{"formula": "2H delafossite CuCrO2", "experiment": "CuCrO2 (delafossite, rhombohedral, R-3m): bulk modulus 156 GPa (powder, high-pressure XRD)", "xc": "r2SCAN+U, Reuss's bound at 300 K", "B_Reuss at 300 K at the r2SCAN+U level [GPa]": 153.7}
{"formula": "MgRh2TiO6", "sg": "Pc, no. 7", "xc": "r2SCAN+U, Reuss's bound at 300 K", "B_Reuss at 300 K at the r2SCAN+U level [GPa]": 207.4}
{"formula": "Er2Mo2O7", "sg": "I41/a, no. 88", "xc": "r2SCAN+U, Reuss's bound at 300 K", "B_Reuss at 300 K at the r2SCAN+U level [GPa]": 193.1}
{"formula": "MgNiO2", "sg": "P4/mmm", "xc": "r2SCAN+U, Reuss's bound at 300 K", "B_Reuss at 300 K at the r2SCAN+U level [GPa]": 179.7}
{"formula": "Mg15CoO16", "sg": "R-3m, no. 166", "xc": "r2SCAN+U, Reuss's bound at 300 K", "B_Reuss at 300 K at the r2SCAN+U level [GPa]": 159.2}
{"formula": "Y4Cr2NbSbO14", "sg": "C2/m", "xc": "r2SCAN+U, Reuss's bound at 300 K", "B_Reuss at 300 K at the r2SCAN+U level [GPa]": 183.7}
{"formula": "Nd7Mn9O28", "sg": "Pm, no. 6", "xc": "r2SCAN+U, Reuss's bound at 300 K", "B_Reuss at 300 K at the r2SCAN+U level [GPa]": 177.9}
{"formula": "TaMo2B3O12", "sg": "I41/amd, no. 141", "xc": "r2SCAN+U, Reuss's bound at 300 K", "B_Reuss at 300 K at the r2SCAN+U level [GPa]": 252.3}
{"formula": "LaTiAsO6", "sg": "P6322", "xc": "r2SCAN+U, Reuss's bound at 300 K", "B_Reuss at 300 K at the r2SCAN+U level [GPa]": 149.5}